Calculated properties

Q: What does BEEF-vdW on rev-vdW-DF2 geometries give for an ordered monolayer of the thiol C6HF5S (R-SH → RS* + ½ H2, R = pentafluorophenyl) on bare Mo(110) surface (grafting density 2.86 molecules/nm², 1 per simulation cell) (remark: not checked against measurements; a packing with broken molecules is lower, so the layer may not last)?
A: The grafting energy per molecule from the vapour onto the ungrafted surface (favourable when negative) is -2.30 eV.

Task: estimate the DFT (r2SCAN) result for sulfur interstitial migration in Al3Nb (I4/mmm, #139) (top of the in-plane migration barrier, (001) plane, S in a 4Al+2Nb environment, host Al off-lattice).
Answer: Bader charge on S -1.99 e and V_Bader(S) 19.5 Å3

Q: What does B3LYP-D4/C-PCM with no outer waters give for aqueous [Pt(C3H4N2)2(H2O)2]²⁺ (square planar, singlet, ligand bound by 2 ring N, protonated at ring N ×2; ligand, in any protonation state: pyrazole)?
A: The maximum harmonic vibrational wavenumber is 3770 cm⁻¹.

Task: estimate the LAK on r2SCAN geometries result for an O atom (bonded to 1 In and 3 Zn; 3.44 Å from the defect) at an O vacancy (charge 0; the missing O was bonded to 1 Ga and 2 Zn; nearest metals Ga at 1.5 Å, Zn at 1.7 Å, Zn at 2.2 Å, Zn at 3.1 Å and Zn at 3.2 Å) in amorphous In-Ga-Zn oxide (In:Ga:Zn = 1:1:4) (remark: such values missed their lab check; a learned potential made the glass).
Answer: C_Q (e²qQ/h) of ¹⁷O 3.37 MHz

Task: estimate the TASK on r2SCAN geometries result for Zn2SnO4 (P4122) with Ge on 12.5% of the Zn sites (3.1×10²¹ cm⁻³) (periodic array of neutral dopants, site beside 4 O, at the undoped r2SCAN lattice, site symmetry 2, no spin-orbit coupling) (remark: not checked against measurements; another form is close in energy, and other methods may prefer it; one dopant per cell can't show mixed charge states).
Answer: host-band free-carrier count per dopant 0.00

Task: estimate the r2SCAN+rVV10 result for the etch step CHF3(g) → CF2 (on 1 C and 1 Si) + F (on 1 Si) + H (on 1 C) (CHF3 breaking its C-F bond) on bare 4H-SiC (11-20) slab (simulation cell with a 1.07 nm² cross-section parallel to the surface) (remark: other bonds change too).
Answer: q_Bader(Si, reacting atom) at the TS 3.02 e, q_Bader(C, reacting atom) at the TS 1.55 e and q_Bader(F, reacting atom) at the TS -0.79 e

Task: estimate the DFT (r2SCAN) result for La/Mo co-doped tetragonal Hf0.5Zr0.5O2 (P42/nmc) with 12.5% La and 6.25% Mo on the cation sites (zero pressure, one Hf13Zr13La4Mo2O64 SQS) (remark: the same calculation in r2SCAN+rVV10 missed its lab check; the tetragonal cell is distorted, and is tetragonal only on average).
Answer: average low-frequency dielectric constant at constant strain 34.7, lowest principal static dielectric constant at constant strain 22.7, ε2^S (static, ε1^S ≤ ε2^S ≤ ε3^S, principal values) 38.2 and maximum principal static dielectric constant, strain-clamped 43.4

Q: What does binary-encounter-Bethe (BEB) theory on G0W0 levels//ωB97X-D3(BJ) give for gaseous Ga(hfac) (name: (hexafluoroacetylacetonato)gallium) (remark: this method missed its lab check)?
A: The peak electron-impact total ionization cross section (TICS) is 21.0 Å².

Q: What does HSE06 (partly with r2SCAN force constants) + T-matrix and Boltzmann transport give for the point defect N_{O} in bixbyite In2O3 (Ia-3, #206) (defect charge -1, concentration 1e20 cm⁻³, carrier-phonon scattering not included) (remark: the same calculation in r2SCAN missed its lab check on dopants that give free carriers)?
A: The mean phonon-defect scattering rate at 0.5 THz (mass perturbation only) is 4.3e-06 ns⁻¹, the mean phonon-defect scattering rate at 1 THz (mass perturbation only) is 6.5e-05 ns⁻¹, the mean phonon-defect scattering rate at 1.5 THz (mass perturbation only) is 0.00032 ns⁻¹, the mean phonon-defect scattering rate at 2 THz (mass perturbation only) is 0.00095 ns⁻¹, the mean phonon-defect scattering rate at 3 THz (mass perturbation only) is 0.0036 ns⁻¹ and the mean phonon-defect scattering rate at 4 THz (mass perturbation only) is 0.0043 ns⁻¹.

Task: estimate the HSE06 (partly with r2SCAN force constants) + T-matrix and Boltzmann transport result for Pb on Zn's site in ZnInGaO4 (R3m) (ordered model, charge +2, no free-carrier scattering, 1e20 defects/cm³, averaged over directions) (remark: the same calculation in r2SCAN missed its lab check on dopants that give free carriers; the defect's scattering is probably a little low; the real, disordered material conducts heat much less well).
Answer: lattice thermal conductivity at 300 K with a boundary scattering length of 20 nm 4.75 W/mK, lattice thermal conductivity at 300 K with a boundary scattering length of 100 nm 7.42 W/mK and lattice thermal conductivity at 300 K with a boundary scattering length of 1000 nm 11.5 W/mK

Q: What does r2SCAN+rVV10 give for AlEt3 adsorbed on bare Al(111) (coverage 0.91 per nm², intact) (remark: this method missed its lab check; counts from the monomer, though the vapour can be largely dimers)?
A: The ΔE_ads (negative means binding) is -0.85 eV.

Task: estimate the DFT (r2SCAN) result for a Ga atom (bonded to 4 O at 1.79 to 1.93 Å) in a-Ga-Zn-O (cation ratio Ga:Zn = 1:5) (defect-free, melt-quenched sample 7) (remark: such values missed their lab check; a learned potential made the glass).
Answer: ⁷¹Ga quadrupole coupling constant (C_Q) -22.7 MHz and electric field gradient asymmetry parameter 0.66

Q: What does DFT (LDA) give for gadolinium-doped ZrO2 in the polar Pca2_1 phase, Gd on 12.5% of cation sites with compensating V_O on 3.12% of O sites (epitaxial constraint: polar phase (001), biaxial strain +2%, orientation of lowest energy for this phase, 1 SQS, Zr28Gd4O62) (remark: not checked against measurements)?
A: The shortest pseudocubic lattice parameter is 5.002 Å, the pseudocubic lattice parameter bpc, with apc ≤ bpc ≤ cpc is 5.166 Å and the longest pseudocubic axis is 5.333 Å.

Q: What does DFT (r2SCAN) give for a Zn atom (bonded to 3 O and 1 H; to 4 O without the defect; 1.78 Å from the defect) at an O vacancy holding one H (charge +1; as H on metal; the missing O was bonded to 2 Ga and 1 Zn; nearest metals Zn at 1.9 Å, Ga at 2.0 Å, Ga at 3.1 Å, Zn at 3.3 Å and Zn at 3.5 Å) in a-Ga-Zn-O (cation ratio Ga:Zn = 1:1) (remark: not checked against measurements; a learned potential made the glass; without the cell's charged background, about 0.2 eV higher per unit of positive charge; with the core hole its sign may differ)?
A: The initial-state Zn 1s core-level shift (CLS) from the mean Zn binding energy in the defect-free film is 0.98 eV and the initial-state contribution to the Zn 1s binding energy shift, referenced to the same atom with no defect present is 0.75 eV.

Q: What does PBEsol on r2SCAN geometries give for the point defect Nb_{i} in AlTi2C (P63/mmc, #194) (remark: not checked against measurements; it pushes an atom of Ti off its site)?
A: The heat of solution of Nb from bulk niobium is 2.13 eV.

Task: estimate the PBEsol ΔSCF on r2SCAN+rVV10 geometries result for a C atom (bonded to 3 H and Si; one of 6 alike) of intact adsorbed SiMe3(NHSiMe3) on bare (010) surface of NiSi (space group Pnma, b < a and b < c) (adsorbed at a surface density of 0.44 × 10¹⁴ per cm²) (remark: not checked against measurements; the thin slab distorts; the surface is metastable, as it has a lower form; at best metastable, as a reacted form is lower).
Answer: core-level C 1s binding-energy shift (relative to C bonded to 3 H and Si in gaseous SiMe3(NHSiMe3), after adding the adsorbate-free surface's work function) -0.82 eV